DFT results

compound	system	functional	remark	result
amorphous InGaZnO₄ quenched at 270 K/ps	O atom (neighbours Ga at 1.79 Å (which has 4 O), Ga at 1.82 Å (4 O), In at 2.55 Å (4 O); 2.3 Å from the defect) at an O vacancy (charge 0; the missing O was bonded to 2 In and 1 Ga; nearest metals In at 1.0 Å, In at 2.2 Å, Ga at 2.9 Å, Ga at 3.4 Å and Zn at 3.7 Å)	r²SCAN with a full core hole	such values missed their lab check; a learned potential made the glass; the structure isn't a minimum in HSE06	shift of the onset of the O K-edge absorption (relative to the same atom without the defect) -0.98 eV; shift of the centroid of the O K-edge absorption (relative to the same atom without the defect) -0.15 eV
amorphous In-Ga-Zn-O (In:Ga:Zn = 1:1:4)	O atom (neighbours Ga at 1.79 Å (which has 4 O), Zn at 1.93 Å (4 O), Zn at 1.94 Å (4 O); 3.59 Å from the defect) at an O vacancy (charge +2; the missing O was bonded to 1 In, 1 Ga and 2 Zn; nearest metals Ga at 2.0 Å, Zn at 2.1 Å, Zn at 2.6 Å, In at 2.7 Å and Zn at 3.2 Å)	r²SCAN with a full core hole	such values missed their lab check; a learned potential made the glass; includes a lasting rearrangement of the glass	shift of the onset of the O K-edge absorption (relative to the same atom without the defect) -0.98 eV; shift of the centroid of the O K-edge absorption (relative to the same atom without the defect) 0.20 eV
amorphous In₂O₃ (a-In₂O₃)	hydroxyl's O at interstitial H (charge +1)	r²SCAN with half a core hole	such values missed their lab check; a learned potential made the glass; some sites aren't minima in HSE06; some sites include a lasting rearrangement of the glass	shift of the onset of the O K-edge absorption (relative to the same atom without the defect, mean over 16 sites) 2.22 eV; shift of the onset of the O K-edge absorption (relative to the same atom without the defect, lowest of 16 sites) 1.48 eV; shift of the onset of the O K-edge absorption (relative to the same atom without the defect, highest of 16 sites) 2.65 eV; scatter (1σ) of the shift of the onset of the O K-edge absorption (over 16 sites) 0.34 eV; shift of the onset of the O K-edge absorption (relative to the same atom without the defect, mean over the 4 sites where it's bonded to 2 In) 1.99 eV; shift of the onset of the O K-edge absorption (relative to the same atom without the defect, mean over the 11 sites where it's bonded to 3 In) 2.30 eV
amorphous Ga2O3	O atom (neighbours Ga at 1.83 Å (which has 4 O), Ga at 1.93 Å (4 O), Ga at 2.02 Å (5 O); 2.38 Å from the defect) at an O vacancy (charge 0; the missing O was bonded to 4 Ga; nearest metals Ga at 1.4 Å, Ga at 2.0 Å, Ga at 2.1 Å, Ga at 2.2 Å and Ga at 3.4 Å)	LAK with a full core hole on r²SCAN geometries	such values missed their lab check; a learned potential made the glass	shift of the onset of the O K-edge absorption (relative to the same atom without the defect) -0.09 eV; shift of the centroid of the O K-edge absorption (relative to the same atom without the defect) -0.22 eV
amorphous In-Ga-Zn-O (In:Ga:Zn = 4:2:3)	O atom (neighbours Ga at 1.79 Å (which has 4 O), Zn at 2.03 Å (4 O), In at 2.06 Å (5 O); 2.32 Å from the defect) at an O vacancy (charge +2; the missing O was bonded to 2 In, 1 Ga and 1 Zn; nearest metals Ga at 2.1 Å, In at 2.4 Å, In at 2.5 Å, Zn at 2.7 Å and In at 3.0 Å)	r²SCAN with a full core hole	such values missed their lab check; a learned potential made the glass	shift of the onset of the O K-edge absorption (relative to the same atom without the defect) 0.44 eV; shift of the centroid of the O K-edge absorption (relative to the same atom without the defect) -0.23 eV
amorphous In-Ga-Zn-O (In:Ga:Zn = 3:1:2)	O atom (of a hydroxyl; neighbours Zn at 2.01 Å (which has 6 O), In at 2.18 Å (5 O), In at 2.36 Å (6 O); H at 0.967 Å; 0.97 Å from the defect) at interstitial H (charge +1; as a hydroxyl; nearest metals Zn at 2.4 Å, In at 2.5 Å, Ga at 2.6 Å, Ga at 2.9 Å and In at 2.9 Å)	r²SCAN with half a core hole	such values missed their lab check; a learned potential made the glass; includes a lasting rearrangement of the glass	shift of the onset of the O K-edge absorption (relative to the same atom without the defect) 1.99 eV; shift of the centroid of the O K-edge absorption (relative to the same atom without the defect) 1.31 eV
amorphous In-Ga-Zn-O (In:Ga:Zn = 2:1:2)	O atom (neighbours Zn at 2.03 Å (which has 4 O), In at 2.09 Å (5 O), In at 2.12 Å (5 O), In at 2.34 Å (6 O); 2.43 Å from the defect) at an O vacancy (charge +2; the missing O was bonded to 2 In and 2 Zn; nearest metals In at 2.4 Å, Zn at 2.7 Å, In at 2.8 Å, Zn at 3.2 Å and In at 3.6 Å)	LAK with a full core hole on r²SCAN geometries	such values missed their lab check; a learned potential made the glass; includes a lasting rearrangement of the glass	shift of the onset of the O K-edge absorption (relative to the same atom without the defect) -0.40 eV; shift of the centroid of the O K-edge absorption (relative to the same atom without the defect) -0.01 eV
amorphous indium gallium oxide with an atomic In:Ga ratio of 3:1	O atom (neighbours Ga at 2.01 Å (which has 5 O), In at 2.18 Å (6 O), In at 2.18 Å (5 O), In at 2.19 Å (6 O); 3.07 Å from the defect) at an O vacancy (charge +2; the missing O was bonded to 3 In and 1 Ga; nearest metals Ga at 1.9 Å, In at 2.3 Å, In at 2.5 Å, In at 2.5 Å and In at 3.4 Å)	LAK with a full core hole on r²SCAN geometries	such values missed their lab check; a learned potential made the glass; includes a lasting rearrangement of the glass	shift of the onset of the O K-edge absorption (relative to the same atom without the defect) -0.24 eV; shift of the centroid of the O K-edge absorption (relative to the same atom without the defect) 0.37 eV
amorphous In-Ga-Zn-O (In:Ga:Zn = 5:1:3)	O atom (neighbours Ga at 1.86 Å (which has 4 O), Zn at 1.98 Å (4 O), In at 2.19 Å (6 O), In at 2.21 Å (5 O); 3.99 Å from the defect) at an O vacancy (charge 0; the missing O was bonded to 3 In and 1 Zn; nearest metals In at 1.7 Å, In at 1.9 Å, Zn at 2.2 Å, In at 2.7 Å and In at 3.5 Å)	r²SCAN with half a core hole	such values missed their lab check; a learned potential made the glass	shift of the onset of the O K-edge absorption (relative to the same atom without the defect) 0.23 eV; shift of the centroid of the O K-edge absorption (relative to the same atom without the defect) -0.15 eV
amorphous In-Ga-Zn-O (In:Ga:Zn = 4:1:1)	O atom (of a hydroxyl; neighbours In at 2.20 Å (which has 6 O), Zn at 2.23 Å (4 O), In at 2.33 Å (6 O); H at 0.974 Å; 0.97 Å from the defect) at interstitial H (charge +1; as a hydroxyl; nearest metals In at 2.6 Å, Zn at 2.6 Å, In at 2.7 Å, In at 2.8 Å and Ga at 3.2 Å)	LAK with a full core hole on r²SCAN geometries	such values missed their lab check; a learned potential made the glass	shift of the onset of the O K-edge absorption (relative to the same atom without the defect) 2.07 eV; shift of the centroid of the O K-edge absorption (relative to the same atom without the defect) 0.82 eV
amorphous In-Ga-Zn oxide (In:Ga:Zn = 3:1:1)	O atom (neighbours Ga at 1.92 Å (which has 4 O), Zn at 1.99 Å (4 O), In at 2.15 Å (5 O), In at 2.48 Å (6 O); 2.55 Å from the defect) at an O vacancy (charge 0; the missing O was bonded to 2 In, 1 Ga and 1 Zn; nearest metals In at 1.4 Å, Ga at 1.7 Å, Zn at 2.5 Å, In at 2.5 Å and In at 3.7 Å)	r²SCAN with a full core hole	such values missed their lab check; a learned potential made the glass	shift of the onset of the O K-edge absorption (relative to the same atom without the defect) -0.09 eV; shift of the centroid of the O K-edge absorption (relative to the same atom without the defect) -0.24 eV
amorphous In-Ga-Zn-O (In:Ga:Zn = 1:3:6)	O atom (neighbours Ga at 1.82 Å (which has 4 O), Zn at 1.95 Å (4 O), Zn at 1.99 Å (4 O); 2.77 Å from the defect) at an O vacancy (charge +2; the missing O was bonded to 1 In, 2 Ga and 1 Zn; nearest metals Zn at 2.3 Å, In at 2.6 Å, Ga at 2.8 Å, Ga at 2.9 Å and Ga at 3.1 Å)	LAK with a full core hole on r²SCAN geometries	such values missed their lab check; a learned potential made the glass	shift of the onset of the O K-edge absorption (relative to the same atom without the defect) -0.46 eV; shift of the centroid of the O K-edge absorption (relative to the same atom without the defect) -0.40 eV
amorphous indium zinc oxide with an atomic In:Zn ratio of 1:3	O atom (of a hydroxyl; neighbours Zn at 1.98 Å (which has 4 O), Zn at 2.09 Å (4 O), Zn at 2.13 Å (5 O); H at 1.026 Å; 1.03 Å from the defect) at interstitial H (charge +1; as a hydroxyl; nearest metals Zn at 2.3 Å, Zn at 2.3 Å, Zn at 2.5 Å, Zn at 2.5 Å and In at 2.6 Å)	LAK with a full core hole on r²SCAN geometries	such values missed their lab check; a learned potential made the glass	shift of the onset of the O K-edge absorption (relative to the same atom without the defect) 1.75 eV; shift of the centroid of the O K-edge absorption (relative to the same atom without the defect) 1.03 eV
amorphous In-Zn oxide (In:Zn = 1:1)	O atom (neighbours Zn at 2.00 Å (which has 4 O), Zn at 2.02 Å (4 O), Zn at 2.09 Å (4 O), In at 2.20 Å (6 O); 3.44 Å from the defect) at an O vacancy (charge 0; the missing O was bonded to 1 In and 3 Zn; nearest metals In at 1.7 Å, Zn at 1.7 Å, Zn at 1.7 Å, Zn at 2.6 Å and Zn at 3.3 Å)	r²SCAN with half a core hole	such values missed their lab check; a learned potential made the glass	shift of the onset of the O K-edge absorption (relative to the same atom without the defect) 0.30 eV; shift of the centroid of the O K-edge absorption (relative to the same atom without the defect) -0.14 eV
amorphous In-Ga-Zn oxide (In:Ga:Zn = 2:1:1)	O atom (of a hydroxyl; neighbours Zn at 2.01 Å (which has 4 O), In at 2.22 Å (6 O), In at 2.37 Å (7 O); H at 0.967 Å; 0.97 Å from the defect) at interstitial H (charge +1; as a hydroxyl; nearest metals Zn at 2.3 Å, In at 2.6 Å, In at 2.7 Å, In at 2.9 Å and In at 2.9 Å)	LAK with a full core hole on r²SCAN geometries	such values missed their lab check; a learned potential made the glass	shift of the onset of the O K-edge absorption (relative to the same atom without the defect) 1.57 eV; shift of the centroid of the O K-edge absorption (relative to the same atom without the defect) 0.94 eV
amorphous In-Ga-Zn-O (In:Ga:Zn = 5:1:6)	O atom (neighbours Zn at 2.12 Å (which has 4 O), In at 2.13 Å (5 O), In at 2.16 Å (5 O), Zn at 2.17 Å (5 O); 2.27 Å from the defect) at an O vacancy (charge +2; the missing O was bonded to 1 In and 3 Zn; nearest metals Zn at 2.0 Å, In at 2.3 Å, Zn at 2.4 Å, Zn at 2.5 Å and In at 3.6 Å)	r²SCAN with a full core hole	such values missed their lab check; a learned potential made the glass	shift of the onset of the O K-edge absorption (relative to the same atom without the defect) -0.10 eV; shift of the centroid of the O K-edge absorption (relative to the same atom without the defect) -0.12 eV